optB86b-vdW predicts that Mo<sub>2</sub>SiSe<sub>2</sub>S<sub>4</sub> [#156] has a magnetic moment of 0.00 μB/atom. DFT-PBEsol predicts that Al<sub>2</sub>Ga<sub>3</sub>In [#123] has a magnetic moment of 0.00 μB/atom.